## formation of cyclo[C(CH2CH3)CH2CH2CH2CH2CH2]* and H* from cyclo[CH(CH2CH3)CH2CH2CH2CH2CH2]* on the Mo(110) facet
harmonic transition-state theory on rev-vdW-DF2 results
remark: this method missed its lab check on barriers
log₁₀ of the forward rate constant kf (s⁻¹) at 200 °C: 3.4
log₁₀ of the forward rate constant kf (s⁻¹) at 300 °C: 4.9
log₁₀ of the forward rate constant kf (s⁻¹) at 400 °C: 6.0
log10 of the reverse rate coefficient in s⁻¹ per surface site at 300 °C, for unit coverages of the reacting species: 3.8
base-10 logarithm of the reactive sticking coefficient at 300 °C: -4.3

## the reaction cyclo[C(CH(CH3)2)CH2CH2CH(CH3)CH2CH2]* → cyclo[C(CH(CH3)2)CH2CH2CH(CH3)CH2CH]* + H* on Ru(10-11)
harmonic transition-state theory on rev-vdW-DF2 results
remark: this method missed its lab check on barriers
log₁₀ of the forward rate constant kf (s⁻¹) at 200 °C: 13.0
log₁₀ of the forward rate constant kf (s⁻¹) at 300 °C: 13.1
log₁₀ of the forward rate constant kf (s⁻¹) at 400 °C: 13.1
log10 of the reverse rate coefficient in s⁻¹ per surface site at 300 °C, for unit coverages of the reacting species: 5.6